RuAl2 (space group Fddd), Se substituting for Ru, 1 in 8
functional: DFT (r2SCAN)
a-axis lattice constant: 4.686 angstrom
cell parameter along the b axis: 8.065 angstrom
c lattice constant: 9.024 angstrom
average distance from the dopant site to its 10 nearest neighbors: 2.725 angstrom
lattice volume change on a per-atom basis: 3.407 %

YbIr2 (space group Fd-3m), neutral Ir-on-Yb antisite, 24-atom cell
functional: r2SCAN-L
near-Fermi-level density of states (DOS, window half-width ≈ 0.4 eV): 0.977 states/eV per atom

Ca4MgAg3 (space group P4/mmm), neutral magnesium-on-calcium antisite defect (Mg_Ca), vs. pure elements, 32 atoms/cell
functional: DFT-PBEsol
formation energy: 0.22 eV

NiB4O7 (space group Cmcm), Ge substituting for B (site 2 of 2), 6.25% Ge
functional: DFT-PBEsol
remark: doubtful
theoretical widest DOS gap near the Fermi level E_F: 1.361 eV

ordered Sn0.25Si0.75 (space group P3m1), neutral tin vacancy (V_Sn) (site 1 of 3), 36-atom simulation cell
functional: DFT (r2SCAN)
near-Fermi-level density of states (DOS, window half-width ≈ 0.4 eV): 0.193 states/eV per atom

Ca2ZnO3 (space group Immm)
functional: LDA+U
G_Hill: 65.60 GPa
Young's modulus (Voigt–Reuss–Hill average): 170.9 GPa
Poisson's ratio (Hill): 0.303
longitudinal wave speed c_L in a polycrystal: 7.136 km s⁻¹
transverse acoustic velocity v_T in polycrystalline form: 3.795 km s⁻¹

YNiP (space group P63/mmc), neutral phosphorus-on-nickel antisite defect (P_Ni), 36-atom simulation cell
functional: hybrid DFT (HSE06)
near-Fermi-level density of states (DOS, window half-width ≈ 0.4 eV): 0.373 states/eV per atom

Se2S (space group P1), neutral selenium vacancy (V_Se) (site 2 of 4), 36-atom simulation cell
functional: r2SCAN+D3(BJ)
avg. 1NN radial relaxation around the defect (+ outward, − inward): -0.469 angstrom
largest displacement magnitude among host-lattice atoms: 0.969 angstrom

TeAs2 (space group P-3m1), neutral As vacancy (site 1 of 3), 63-atom cell
functional: MS-B86bl
remark: doubtful
net μ_spin per cell: 0.435 Bohr magnetons
largest on-site spin moment: 0.015 Bohr magnetons

SrH4N2 (space group I41/amd), (001)-oriented surface, 8.2 Å thin film
functional: DFT-PBEsol
electron affinity (EA): 1.72 eV

TiNbCSn (space group P-6m2), tin-site lead (Pb_Sn) (next to 6 Nb and 6 Sn), 1 out of 8
functional: DFT (r2SCAN)
a-axis lattice constant: 3.183 angstrom
c lattice constant: 14.02 angstrom
average distance from the dopant site to its 12 nearest neighbors: 3.097 angstrom
lattice volume change on a per-atom basis: 0.542 %

Co2NiCu3 (space group P3m1), (11-20)-oriented surface, 3.7 Å thin film
functional: vdW-DF-cx
total magnetic moment per atom: 0.70 μB per atom

CuGa2AsSe2 (space group Cmc21)
functional: r2SCAN+SOC
harmonic average of the effective mass of holes over crystal directions: 1.445 m_e

Ta2TiO6 (space group P42/mnm), (001)-oriented surface, 4.4 Å thin film
functional: DFT (r2SCAN)
ionization potential: 4.69 eV

Si4C3Sn (space group R3m), neutral tin vacancy (V_Sn), 32-atom simulation cell
functional: DFT (r2SCAN)
avg. 1NN radial relaxation around the defect (+ outward, − inward): 0.045 angstrom
largest displacement magnitude among host-lattice atoms: 0.141 angstrom

Ti2Ir2In (space group P4/mbm), neutral Ti vacancy, 30-atom cell
functional: DFT (r2SCAN)
near-Fermi-level density of states (DOS, window half-width ≈ 0.4 eV): 0.662 states/eV per atom

Al2BAs3 (space group I-4m2), (100)-oriented surface, 7.5 Å thin film
functional: DFT-PBEsol
surface formation energy: 0.77 J/m2

CoCu (space group R-3m)
functional: DFT-PBEsol
near-Fermi-level density of states (DOS, window half-width ≈ 0.4 eV): 0.719 states/eV per atom
spin polarization ratio near the Fermi energy: -51.33 %
largest on-site spin moment: 1.691 Bohr magnetons

Cs5F4Cl (space group C2/m), neutral hydrogen interstitial defect (H_i), 30-atom simulation cell
functional: DFT-PBEsol
largest displacement magnitude among host-lattice atoms: 1.688 angstrom

Mg6CdZnO8 (space group C2/m), N substituting for O (site 3 of 4), 12.5% N
functional: AM05+U
remark: doubtful: the moment doesn't fit the electron count, so bands are partly filled on this k-mesh
net μ_spin per cell: 0.750 Bohr magnetons
largest on-site spin moment: 0.369 Bohr magnetons

Y2Rh5P2 (space group P4/mmm), phosphorus-site selenium (Se_P), 1 out of 8
functional: mBEEF
near-Fermi-level density of states (DOS, window half-width ≈ 0.4 eV): 0.422 states/eV per atom

CuSbSe (space group P213), Sn substituting for Sb, 1 in 8
functional: DFT (LDA)
remark: doubtful: it includes the strain energy of another functional's geometry
substitution energy E_sub: -0.52 eV

NaAlP2S6 (space group Fdd2), neutral Al vacancy, 40-atom cell
functional: DFT-PBEsol
net μ_spin per cell: 1 Bohr magnetons
largest on-site spin moment: 0.151 Bohr magnetons

Pd7ZnAs2Te2 (space group I4/mmm), neutral palladium vacancy (V_Pd) (6-fold site), 24-atom simulation cell
functional: hybrid DFT (HSE06)
near-Fermi-level density of states (DOS, window half-width ≈ 0.4 eV): 0.380 states/eV per atom

YNi5B2 (space group Immm), yttrium-site zirconium (Zr_Y), 1 out of 4
functional: DFT (LDA)
remark: doubtful: it includes the strain energy of another functional's geometry
substitution energy E_sub: -0.07 eV

MgZn5Te6 (space group P3m1), zinc-site aluminum (Al_Zn) (site 2 of 5), 1 out of 15
functional: DFT (r2SCAN)
substitution energy E_sub: 1.36 eV

P4N6O (space group Pnnm)
functional: hybrid DFT (HSE06)
theoretical energy gap: 6.04 eV

TaVMo2O11 (space group R3m), ultrathin sheet, 1 monolayer
functional: HSE06+D3
theoretical lowest direct band-gap energy E_dir: 2.639 eV

Fe2Si3 (space group P-3m1), iron-site ruthenium (Ru_Fe), 1 out of 18
functional: DFT (r2SCAN)
a-axis lattice constant: 3.819 angstrom
c lattice constant: 4.656 angstrom
average distance from the dopant site to its 11 nearest neighbors: 2.495 angstrom
lattice volume change on a per-atom basis: 1.106 %

BaCu2O2 (space group I41/amd), oxygen-site arsenic (As_O), 1 out of 12
functional: hybrid DFT (HSE06)
theoretical occupied-unoccupied gap: 1.028 eV
net μ_spin per cell: 1 Bohr magnetons
largest on-site spin moment: 0.232 Bohr magnetons

Al5PSb4 (space group R3m), (11-20) surface, 4.3 Å film
functional: HISS
remark: doubtful: it includes the strain energy of another functional's geometry
surface formation energy: 0.55 J/m2

PdAu2Sn2 (space group C2/c), (001)-oriented surface, 13.1 Å thin film
functional: DFT (r2SCAN)
surface formation energy: 0.81 J/m2